Simulation summary

Compound	Space group	Functional	Remark	Mixing energy relative to Zr5TaGe4 and Nb5TaGe4 in the P4/m structure [meV/atom]
tetragonal ZrNb4TaGe4	P4/m	LAK	doubtful: it includes the strain energy of another functional's geometry	5.640